DFT results

Crystal  Symmetry  System  Theory  Remark  Result
ordered Sn₀.₁₂₅Si₀.₈₇₅  R3  +4.5% (0001) biaxial strain  GFN1-xTB (tight binding)  -  energy relative to the unstrained cell 35.28 meV/atom; mean in-plane stress, positive in tension 5.646 GPa
NbBTe  R-3m  -  HSE06+D3(BJ)  -  elastic constant C33 159.8 GPa; elastic constant C44 75.78 GPa; Poisson's ratio (Hill average) 0.156
Y₆BiO₁₂  R-3  -1.6% [0001] uniaxial strain  r²SCAN+SOC  -  volume 14 Å³ per atom
AuCu3Zn4  P4/mmm  -  r²SCAN+SOC  -  formation energy -0.1 eV per atom
AgAu₃C₄N₄S₄  Pm  -  r²SCAN  -  highest zone-centre vibration of the computed cell 2199 cm⁻¹
TiPdAl₅  P4/mmm  -  GGA-PBEsol  -  formation energy -0.5 eV per atom
pyrite-type platinum dinitride  -  -  GGA-PBEsol  -  theoretical band gap 1.6 eV
LiSnAs  P3m1  -  vdW-DF-C09  -  lowest optical phonon at the zone centre (negative if imaginary) 160.9 cm⁻¹
YPdLi₄  F-43m  -  r²SCAN  -  density 3.557 g/cm³; mean distance to the nearest neighbour 2.750 Å; lattice constant a 7.469 Å; mean distance from the Li site to its 6 nearest neighbours 2.641 Å
Rb₂SeCl₄IBr  I4mm  +2.25% shear, axes [100] and [001]  r²SCAN+D3(BJ)-ATM  -  mean electronic relative permittivity 3.833; long-wavelength refractive index (mean over directions) 1.958
NaMgBN₂  I-4m2  -1.5% [001] uniaxial strain  r²SCAN  -  lattice constant a 4.103 Å; lattice constant c 8.718 Å; density 1.949 g/cm³; mean distance to the nearest neighbour 1.690 Å; shortest distance from B to its first shell of neighbours 1.339 Å; longest distance from B to its first shell of neighbours 1.339 Å
Cu₂CoSiS₄  Pc  -  PET-OMat-S (machine-learned potential)  not the ground state  lowest optical phonon at the zone centre (negative if imaginary) 64.16 cm⁻¹
Ga2AlNP2  Imm2  at 8 GPa  WC  -  theoretical band gap 0.5 eV
Ba2SrCa7Zn2  I4mm  -  BEEF-vdW  -  theoretical band gap 0.0 eV
CrB-type scandium monosilicide  -  -  LDA  -  volume 17 Å³ per atom
LaCoSi  P4/nmm  -  r²SCAN  doubtful: the cells may be in different spin or electronic states, so their differences needn't come from the stated change  volume 20 Å³ per atom